First-principles data

1. fluorine-terminated m-ZrO<sub>2</sub>(-111) with a F surface density of 18.0 nm⁻², reaction Zr(tfac)3* + F* + Htfac(g) → Zr(tfac)4* + HF(g) (tfac = trifluoroacetylacetonate) at a top Zr atom (originally bonded to 6 F; already out on the surface, 6.4 Å from its lattice site), in a rebuilt form of the surface, 1.33 nm² cell: rev-vdW-DF2//r2SCAN+rVV10 (remark: not checked against measurements; a state may be metastable; crowded by its periodic images; includes a rearrangement of the surface; the surface has many rebuilt forms, and lower ones may exist; the surface is metastable, as it has a lower form) reaction energy of the ligand's uptake 0.41 eV